crystal  case  method  remark  result
a-InGaZnO4 (cooling rate 270 K/ps)  O atom (neighbours Ga at 1.84 Å (which has 4 O), In at 2.15 Å (6 O), In at 2.18 Å (4 O); 3.61 Å from the defect) at an O vacancy holding one H (charge -1; as H on metal; the missing O was bonded to 2 In and 1 Ga; nearest metals In at 1.8 Å, Ga at 2.1 Å, In at 2.4 Å, In at 3.5 Å and Ga at 3.5 Å)  LAK on r²SCAN geometries  such values missed their lab check; a learned potential made the glass; it may ionize in a larger cell; metals trap two of the electrons, and in HSE06 such forms are almost never as stable as charge +1  quadrupole coupling C_Q of ¹⁷O 5.58 MHz; field-gradient asymmetry η 0.27
amorphous indium gallium zinc oxide with an atomic ratio of In:Ga:Zn = 4:2:3  O atom (bonded to 2 In and 2 Zn; 3.38 Å from the defect) at interstitial H (charge -1; as H on metal; nearest metals In at 1.7 Å, In at 2.4 Å, In at 3.1 Å, Zn at 3.3 Å and Zn at 3.6 Å)  HSE06 on r²SCAN geometries  such values missed their lab check; a learned potential made the glass; usually not the lowest form at this charge  quadrupole coupling C_Q of ¹⁷O -2.84 MHz